Crystal, Symmetry, Case, Theory, Remark, Result
monoclinic hafnium oxide, P21/c, "Lu substitutional on Hf next to a Ti substitutional on Hf, charge 0, spin 1/2, about C1 symmetry, nucleus: O with 1 Ti at 2.08 Å and 2 Hf at 2.23 to 2.27 Å, with the most spin", HSE06 hybrid DFT, -, atomic p spin population ρp (PAW sphere) 0.663 electrons
reaction TiI4* → TiI3* + I* on Al-terminated γ-TiAl(110) precovered with 8.8 CH3 per nm², -, slab area 1.37 × 10⁻¹⁴ cm² per cell, r2SCAN+rVV10//rev-vdW-DF2, the same calculation in rev-vdW-DF2 missed its lab check on clean surfaces' barriers; the layer has a lower arrangement that the search missed; the surface itself rearranges; the energy of spin polarization is rev-vdW-DF2's; counts from the reactant's rearranged layer; the search may have missed a lower arrangement of the layer; may include a further rebuilding of the surface; the layer is metastable; any barrier to entering the layer is left out; the slab's lower magnetic state isn't used; DFT didn't follow the whole path, TS energy vs. gas-phase reactant -0.29 eV
breakdown of CHN(C)CHCHN already adsorbed on Co/Si-terminated CoSi2(110) into CHCHN* and CHNC*, -, -, harmonic transition-state theory on RPBE//rev-vdW-DF2, "the barrier may be far too high, as the path may not begin at the reactant's lowest pose", "log10 of the reverse rate constant in s⁻¹ at 300 °C, per site at unit coverages 2.2"
4H-silicon carbide, -, "Ga substitutional on Si next to a vanadium substitutional on Si, 4H polytype, charge -1, spin 1/2, on the hexagonal site of Si and the quasi-cubic site of Si, about Cs symmetry, nucleus: Ga with 4 C at 1.99 to 2.02 Å, part of the defect, 3.08 Å from the atom with the most spin", HSE06 hybrid DFT, -, ⁶⁹Ga nuclear quadrupole coupling eQV_zz/h 11.8 MHz; nuclear quadrupole coupling asymmetry η 0.31; Voronoi spin population of the atom -0.003 electrons; atomic p spin population ρp (PAW sphere) -0.003 electrons; d contribution to the site's PAW-sphere spin magnetisation -0.001 electrons
trinickel silicide, Pm-3m, Ir substitutional on Si, RPBE on r2SCAN geometries, not checked against measurements, "defect formation energy of dissolved Ir, chemical potentials fixed by bulk Ir and bulk Si 2.73 eV"
H2O2* dissociation to 2 OH* on the Rh(111) surface covered with 3.0 PF3 per nm², -, slab area 1.01 × 10⁻¹⁴ cm² per cell, rev-vdW-DF2, this method missed its lab check on clean surfaces' barriers; the clean surface's value is doubtful, "transition-state energy relative to that on the clean surface, both referenced to the gas phase 0.01 eV"
pre-reaction complex of the gas-phase oxidative addition RhH(PF3)3 + HI → RhH2I(PF3)3, -, spin singlet, ωB97X-D3(BJ), -, "ΔS(298 K, 1 bar) relative to separated reactants -136.4 J/(mol K); total Hirshfeld charge of the reactant 1 fragment -0.18 e"
aqueous Si–H oxidation of SiH3-H with H2SO5 as the oxidant, -, "+3 explicit H2O, [preassociated etchant] = 1 M, one-step oxidation", DLPNO-CCSD(T)/CBS//B3LYP-D4 plus ωB97M-V/SMD solvation, this method missed its lab check, ΔGRC relative to isolated reactants (T = 25 °C) 27.3 kJ/mol; free energy of activation relative to isolated reactants at 25 °C for silicon–oxygen and hydrogen–oxygen bond formation with silicon–hydrogen and oxygen–oxygen bond cleavage and transfer of 2 H 126.2 kJ/mol; Gibbs energy ΔG of the post-reactive complex relative to the reactants at infinite separation (25 °C) -417.6 kJ/mol